First-principles data

Task: estimate the DFT-r2SCAN result for Mn1 V2 (Cmcm).
Answer: saturation magnetisation μ_0M_s 0.035 T and spin polarization at the Fermi level -1 %

Task: estimate the DFT-r2SCAN result for MnPd4In3 (P4/mmm).
Answer: principal component of the electric field gradient at the manganese site -0.12 ×10²¹ V/m², asymmetry parameter of the electric field gradient at Mn 0.00, size of the Mn NMR quadrupolar coupling CQ 0.940 MHz, highest Mn NQR frequency 0.282 MHz, principal component of the electric field gradient at the palladium site -0.68 ×10²¹ V/m² and asymmetry parameter of the electric field gradient at Pd 0.69

Task: estimate the DFT-r2SCAN result for Mg1 Rh6 Sb4 (P6̄m2).
Answer: shortest Rh–Sb distance 2.55 angstrom and shortest Mg–Sb distance 3.14 angstrom

Task: estimate the DFT-r2SCAN result for Ga1 Mg2 Pd3 (Cmmm).
Answer: interband contribution to ε2 at 0.5 eV 43, interband contribution to ε2 at 0.75 eV 16, interband contribution to ε2 at 1 eV 9.6, interband contribution to ε2 at 1.25 eV 5.6, interband contribution to ε2 at 1.5 eV 4.0 and interband contribution to ε2 at 2 eV 5.2

Task: estimate the DFT-r2SCAN result for La4Ru3C5 (C2/m).
Answer: mean imaginary part of the interband dielectric function from 800 to 2500 nm 28

Q: What does DFT-r2SCAN give for Pd5 Sn1 Ti6 (Immm)?
A: The calculated band gap with SOC is 0.00 eV.

Task: estimate the r2SCAN shifted to the HSE06 gap + SOC result for La2 O2 Po1 (I4/mmm).
Answer: long-wavelength refractive index 2.64, ε∞ 6.99, refractive index at 589 nm 3.04, zero-frequency electronic birefringence Δn(0) 0.215, birefringence Δn at 589 nm 0.472 and direct absorption onset at α = 1 μm⁻¹ 1.93 eV

Q: What does DFT-r2SCAN give for Ca1 Ga1 Pt1 (Pnma)?
A: The unscreened free-electron (Drude) plasma energy is 4.37 eV, the lowest unscreened intraband plasma energy over electric-field directions is 3.43 eV, the localised surface plasmon Q factor (−ε1/ε2) for 633 nm light is 0.18, the solar absorptance at zero transmittance is 39 %, the fraction of daylight transmitted by a 10-nm-thick film is 33 % and the mean imaginary part of the interband dielectric function from 800 to 2500 nm is 31.

Task: estimate the DFT-HSE06 result for Cs1 Na1 S1 (P4/nmm).
Answer: calculated band gap 3.61 eV

Q: What does r2SCAN+U give for Gd5 O12 V2 (C2)?
A: The electron effective mass along b is 2.9 mₑ and the electron effective mass me* at 26° from c is 40 mₑ.

Task: estimate the DFT-r2SCAN result for Ga6 Mn2 Zr3 (Pmmn).
Answer: bulk modulus B 103 GPa

Q: What does DFT-HSE06 give for Sr3Fe2GaO9 (P-3m1)?
A: The largest absolute integrated magnetization in any Fe atomic sphere is 3.27 μ_B.